Simulation summary

DFT-r2SCAN gives the 14 O atoms (those within 4 Å of the defect) at an O vacancy (charge +2; the missing O was bonded to 1 In and 2 Ga; nearest metals Ga at 2.1 Å, In at 2.1 Å, Ga at 2.2 Å, Ga at 2.6 Å and Ga at 3.4 Å) in amorphous In-Ga oxide (In:Ga = 1:2) (remark: not checked against measurements; a learned potential made the glass; includes a lasting rearrangement of the glass; without the cell's charged background, about 0.2 eV higher per unit of positive charge) a mean initial-state ΔEB(O 1s) relative to the same atoms with no defect of 0.24 eV.
DFT-r2SCAN predicts that the 12 non-hydroxyl O atoms (those within 4 Å of the defect) at interstitial H (charge +1; as a hydroxyl; nearest metals Zn at 2.2 Å, Zn at 2.3 Å, In at 2.4 Å, Zn at 2.8 Å and In at 2.9 Å) in amorphous indium-zinc oxide (1:1 In:Zn) (remark: not checked against measurements; a learned potential made the glass; without the cell's charged background, about 0.2 eV higher per unit of positive charge) has a mean initial-state ΔEB(O 1s) relative to the same atoms with no defect of 0.21 eV.
DFT-r2SCAN gives the 14 non-hydroxyl O atoms (those within 4 Å of the defect) at interstitial H (charge +1; as a hydroxyl; nearest metals Ga at 2.3 Å, Zn at 2.5 Å, Zn at 2.6 Å, Ga at 2.6 Å and Zn at 2.8 Å) in amorphous InGaZnO4 (cooled at 270 K/ps) (remark: not checked against measurements; a learned potential made the glass; includes a lasting rearrangement of the glass; without the cell's charged background, about 0.2 eV higher per unit of positive charge) a mean initial-state ΔEB(O 1s) relative to the same atoms with no defect of 0.09 eV.
DFT-r2SCAN predicts that the 12 O atoms (those within 4 Å of the defect) at an O vacancy (charge 0; the missing O was bonded to 3 In; nearest metals In at 1.8 Å, In at 1.8 Å, In at 2.1 Å, Ga at 3.6 Å and Zn at 3.7 Å) in amorphous In-Ga-Zn oxide (In:Ga:Zn = 3:1:2) (remark: not checked against measurements; a learned potential made the glass) has a mean initial-state ΔEB(O 1s) relative to the same atoms with no defect of 0.02 eV.
DFT-r2SCAN gives the 10 O atoms (those within 4 Å of the defect) at interstitial H (charge -1; as H on metal; nearest metals Zn at 1.6 Å, Zn at 1.8 Å, In at 2.2 Å, Zn at 2.6 Å and Zn at 3.4 Å) in amorphous In-Zn oxide (In:Zn = 1:3) (remark: not checked against measurements; a learned potential made the glass; usually not the lowest form at this charge; includes a lasting rearrangement of the glass; without the cell's charged background, about 0.2 eV higher per unit of positive charge) a mean initial-state ΔEB(O 1s) relative to the same atoms with no defect of -0.04 eV.
DFT-r2SCAN gives the 13 non-hydroxyl O atoms (those within 4 Å of the defect) at interstitial H (charge -1; as a hydroxyl; nearest metals In at 2.4 Å, Ga at 2.5 Å, In at 2.5 Å, In at 2.7 Å and Ga at 3.0 Å) in amorphous indium-gallium oxide (1:1 In:Ga) (remark: not checked against measurements; a learned potential made the glass; metals trap two of the electrons, and in HSE06 such forms are almost never as stable as charge +1; includes a lasting rearrangement of the glass; without the cell's charged background, about 0.2 eV higher per unit of positive charge) a mean initial-state ΔEB(O 1s) relative to the same atoms with no defect of -0.29 eV.
DFT-r2SCAN predicts that the 12 O atoms (those within 4 Å of the defect) at an O vacancy (charge +2; the missing O was bonded to 1 In and 2 Ga; nearest metals Ga at 2.3 Å, Ga at 2.4 Å, In at 2.4 Å, Ga at 3.1 Å and Ga at 3.1 Å) in amorphous indium-gallium oxide (2:1 In:Ga) (remark: not checked against measurements; a learned potential made the glass; the structure isn't a minimum in HSE06; includes a lasting rearrangement of the glass; without the cell's charged background, about 0.2 eV higher per unit of positive charge) has a mean initial-state ΔEB(O 1s) relative to the same atoms with no defect of 0.24 eV.
DFT-r2SCAN gives the 11 O atoms (those within 4 Å of the defect) at an O vacancy (charge +2; the missing O was bonded to 1 In and 2 Ga; nearest metals In at 2.1 Å, Ga at 2.6 Å, Ga at 2.7 Å, Zn at 3.2 Å and In at 3.3 Å) in amorphous In-Ga-Zn-O (In:Ga:Zn = 2:1:1) (remark: not checked against measurements; a learned potential made the glass; without the cell's charged background, about 0.2 eV higher per unit of positive charge) a mean initial-state ΔEB(O 1s) relative to the same atoms with no defect of 0.00 eV.